{"formula": "InGaSb₂", "sg": "P1", "case": "neutral Ga-on-Sb antisite defect (next to 3 Ga and 1 In), vs. pure elements, 36 atoms/cell", "xc": "r²SCAN", "remark": "doubtful", "E_f [eV]": 1.28}
{"formula": "Li2BaSi", "sg": "Pmmn", "case": "(100) surface, 7.0 Å film", "xc": "MACE-MPA-0 (machine-learned potential)", "surface formation energy [J/m²]": 0.60}
{"formula": "TiIrO4", "sg": "Cmmm", "xc": "SevenNet-l3i5 (machine-learned potential)", "bulk modulus B_0 [GPa]": 233}
{"formula": "Bi₃SbS₂Te₃Se", "sg": "Cm", "xc": "rev-vdW-DF2", "computed bandgap [eV]": 0.16}
{"formula": "Hg₂SeS", "sg": "P4̄m2", "case": "neutral vacancy on the Se sublattice, cell size N_atoms = 32", "xc": "DFT-LDA", "mean radial shift ⟨Δr⟩ of the defect's first neighbours (negative if inward) [Å]": -0.686, "max. displacement of host atoms [Å]": 0.686}
{"formula": "In₃GaN₄", "sg": "Cm", "case": "(010)-oriented surface, film thickness 5.2 Å", "xc": "PBEsol+D3(BJ)", "computed bandgap [eV]": 0.51}
{"formula": "AlN", "sg": "F4̄3m", "case": "(110)-oriented surface, film thickness 13.9 Å", "xc": "HSE06@PBE", "valence band maximum below the vacuum level [eV]": 6.58, "measured": "AlN (P63mc): ionisation energy 9.5 eV (air-exposed epitaxial film, unchanged after sputter and anneal, synchrotron ARUPS)"}
{"formula": "LiZr2Sb3", "sg": "P-4m2", "xc": "GGA-PBEsol", "cell parameter a [Å]": 3.965, "c lattice constant [Å]": 8.464, "theoretical density [g/cm3]": 6.921, "avg. NN distance r_NN [Å]": 2.878, "mean interatomic distance between lithium and its 8 nearest neighbouring atoms [Å]": 2.921}
{"formula": "pyrite-type ZnS₂", "xc": "GGA-PBE", "computed bandgap [eV]": 1.41, "measured": "band gap 2.7 eV"}
{"formula": "Na2ZnSnO4", "sg": "C2/m", "xc": "GGA-PBEsol", "effective mass of electrons [m₀]": 0.30}
{"formula": "BaSrCa₈", "sg": "P4/m", "case": "(110)-oriented surface, film thickness 12.4 Å", "xc": "r²SCAN", "work function φ [eV]": 2.78}
{"formula": "Ag", "sg": "Fm3̄m", "case": "substitutional Li atom, substituted fraction x = 1/27", "xc": "WC", "DOS within ~0.4 eV of E_F [states/eV per atom]": 0.300}
{"formula": "Ta2AsP", "sg": "Imm2", "case": "(010) surface, 8.5 Å film", "xc": "RPBE", "DOS within ~0.2 eV of E_F [states/eV per atom]": 0.663}
{"formula": "GdYAl2O6", "sg": "R32", "xc": "PW91", "net magnetic moment μ [μ_B/atom]": 0.70}
{"formula": "CoCuAl", "sg": "F4̄3m", "xc": "GGA-PBE", "cell parameter a [Å]": 5.548}
{"formula": "TiGeSi", "sg": "C2/c", "case": "(110)-oriented surface, film thickness 7.6 Å", "xc": "r²SCAN", "remark": "doubtful: it includes the strain energy of another functional's geometry", "surface formation energy [J/m²]": 1.97}